Calculated properties

Task: estimate the r²SCAN result for aluminum scandium indium nitride (AlScIn2N4) (space group No. 65).
Answer: electron effective mass 0.18 m_e

Task: estimate the SCAN+rVV10 result for Ca4 S5 Se3 Zn4 (space group No. 156).
Answer: electron effective mass 0.27 m_e

Task: estimate the DFT-LDA result for SrAl2C2 (space group P-3m1).
Answer: electron effective mass 0.35 m_e

Task: estimate the r2SCAN+rVV10 result for yttrium aluminum fluoride (YAlF6) (space group No. 225).
Answer: electron effective mass 0.62 m_e

Q: What does HSE give for ordered Lu2Se2.5S0.5 (space group No. 2)?
A: The electron effective mass is 0.36 m_e.

Q: What does GGA-PBEsol give for Al2 Br1 Cu1 S3 (space group No. 8)?
A: The electron effective mass is 0.26 m_e.

Q: What does DFT-LDA give for CdMg3TeSSe2 (space group Amm2)?
A: The electron effective mass is 0.16 m_e.

Q: What does r²SCAN give for Al1 Cl2 F4 Tl1 (space group No. 12)?
A: The electron effective mass is 0.82 m_e.

Task: estimate the vdW-DF2 result for Al1 Cs1 Ga1 Rb1 S4 (space group No. 5).
Answer: electron effective mass 0.35 m_e

Task: estimate the HSE result for Mg4Te5O3 (space group R3).
Answer: electron effective mass 0.62 m_e

Q: What does rVV10 give for Li2Ba2SbBi (space group P-6m2)?
A: The electron effective mass is 0.34 m_e.

Task: estimate the HSE result for Cl2 Te2 Zn3 (space group No. 199).
Answer: electron effective mass 0.20 m_e